Calculated properties

When orthorhombic Au2Cu (Cmcm) is calculated with PET-MAD-S 1.6 (machine-learned potential), the energy difference ΔE with respect to the I4/mmm ordered configuration is 26.08 meV/atom.